First-principles data

crystal & space group & system & method & remark & conduction band minimum below the vacuum level [eV] & experiment \\
\hline
rhombohedral S1 Se1 Zn2 & R3m & (11-20) surface, 7.8 Å film & DFT (PBEsol) & - & 3.69 & - \\
monoclinic F4 Ge1 Sn1 & P2$_1$ & nanosheet, 2 layers & rVV10 & - & 2.63 & - \\
h-MgO & P63/mmc & (10-10) surface, 15.1 Å film & DFT (PBEsol) & - & 2.16 & MgO (Fm-3m): electron affinity 1 eV \\
wurtzite AlP & P63mc & (10-10) surface, 6.7 Å film & r2SCAN+rVV10 & - & 3.85 & - \\
trigonal Ca2 Cl1 Sb1 & P3m1 & (11-20) surface, 9.2 Å film & HSE06@PBE & - & 2.47 & - \\
monoclinic Bi3 Sb1 Se1 Te5 & Cm & (010) surface, 6.5 Å film & LAK & doubtful: the cells may differ in a second way, such as a distortion that only some of them made, so their differences needn't come from the stated change & 4.17 & - \\
rhombohedral In2 S1 Se1 & R3m & nanosheet, 4 layers & r2SCAN+D3(BJ) & doubtful & 5.04 & - \\
monoclinic In2 O3 & C2/m & (100) surface, 5.8 Å film & DFT (PBEsol) & - & 5.60 & In2 O3 (Ia-3): electron affinity 4.45 eV \\
FeNiSi2 & P21 & (001) surface, 4.5 Å film & DFT (PBE) & doubtful & 4.81 & - \\
cubic BAs & F-43m & (110) surface, 11.9 Å film & DFT (LDA) & - & 5.10 & - \\
Mo1 S1 Se3 Te2 W2 & - & nanosheet & PBE+rVV10L & doubtful & 3.47 & - \\
Zn2SeTe & P3m1 & (11-20) surface, 6.2 Å film & HSE06@PBE & - & 3.21 & - \\
monoclinic HfO2 & P21/c & (010) surface, 5.2 Å film & optB88-vdW & - & 1.84 & HfO2 (phase not stated): electron affinity 2.5 eV \\
3R-MoSe2 & R3m & sheet, 3 layers & DFT (LDA) & doubtful & 4.39 & - \\
SnGeO4 & P21/c & (001) surface, 4.9 Å film & PBE+D3(BJ) & - & 6.25 & - \\
β-Sn$_3$N$_4$ & - & (0001) surface, 3.5 Å film & DFT (LDA) & - & 5.27 & - \\
Ge2 S1 Se1 & - & nanosheet & LAK & doubtful & 2.87 & - \\
beta-V2O5 & P21/m & sheet, 2 layers & HSEsol & - & 7.10 & V2O5 (Pmmn): electron affinity 6.46 eV \\
wurtzite InSb & P63mc & (10-10) surface, 12.2 Å film & DFT (PBE) & - & 4.07 & InSb (cubic, F-43m): electron affinity 4.59 eV \\
orthorhombic Ge1 O4 Si1 & C222$_1$ & (110) surface, 10.0 Å film & DFT (r2SCAN) & - & 3.99 & - \\
Cl4 Pb1 Sr1 & - & (11-20)-oriented film, about 8 Å thick ({110} on the underlying cubic axes) & DFT (LDA) & - & 3.07 & - \\
2H-SiGe & - & (10-10) surface, 10.3 Å film, hydrogen-capped & DFT (PBEsol) & - & 3.41 & - \\
orthorhombic O2 Si1 & C222$_1$ & (110) surface, 8.8 Å film & HSE06@PBE & - & 3.68 & O2 Si1 (amorphous): electron affinity 0.9 eV (300 K, approximate) \\
trigonal Al1 Ga2 P3 & P3m1 & (11-20) surface, 5.8 Å film & HSE06@PBE & - & 4.88 & - \\
cubic B1 Sb1 & F-43m & (110) surface, 7.5 Å film & HSEsol & - & 4.35 & - \\
Mn1 P2 S2 Se4 Sn1 & - & nanosheet & DFT (PBE) & - & 4.12 & - \\
ScGe2SbSe5 & P3m1 & sheet, 1 layer & DFT (LDA) & doubtful & 4.44 & - \\
SrCa2F6 & P-3m1 & (10-10) surface, 10.2 Å film & DFT (PBEsol) & - & 1.34 & - \\
GeBiSbTe4 & R3m & sheet, 1 layer & rev-vdW-DF2 & - & 4.32 & - \\
Pt3S2Se4 & C2/m & sheet, 1 layer & PBE+D3(BJ) & - & 4.34 & - \\
Ga2 In2 S1 Se1 Te2 & - & nanosheet & DFT (r2SCAN) & - & 4.09 & - \\
monoclinic Al1 Ga2 In1 P4 & Cm & (010) surface, 9.9 Å film & HSE06@PBE & - & 3.68 & - \\